DFT results

free-standing rhombohedral (R3) HfO2(111) slab with 5 cation layers, Miller indices on a 5.1 × 5.1 × 5.1 Å lattice, 1 HF per 44 Å² cell on each face, face names set by the polarization of the unrelaxed cut
functional: r2SCAN+rVV10
remark: not checked against measurements; the film left that phase as it relaxed, and what it became depends on the search
excess normal force per unit width per face along the 7.13 Å cell edge (positive in tension): 1.96 N/m
excess in-plane normal force per unit width per face perpendicular to the 7.13 Å cell edge (positive in tension): 2.06 N/m
absolute excess shear stress per surface along the 7.13 Å lattice vector: 1.07 N/m